- Bi2AgBa (P4/nmm): r²SCAN+rVV10 bare plasma frequency ω_pl 3.71 eV, root-mean-square Fermi velocity 5.21 ×10⁵ m/s, interconnect figure of merit ρλ 21.0 ×10⁻¹⁶ Ω m², minimum plasma frequency 1.87 eV, Drude plasma energy (maximum over directions) 4.35 eV, ρ_0λ along the best axis 15.8 ×10⁻¹⁶ Ω m²
- RhIrAl2 (P4/mmm): r²SCAN bare plasma frequency ω_pl 4.70 eV, root-mean-square Fermi velocity 5.89 ×10⁵ m/s, interconnect figure of merit ρλ 18.5 ×10⁻¹⁶ Ω m², minimum plasma frequency 4.69 eV, Drude plasma energy (maximum over directions) 4.71 eV, ρ_0λ along the best axis 17.6 ×10⁻¹⁶ Ω m²